Simulation summary

At the DFT (r2SCAN) level, the (331) face of hafnium aluminum oxide (Hf6Al2O) (Fm-3m) shows an E_surf of 1.94 J/m².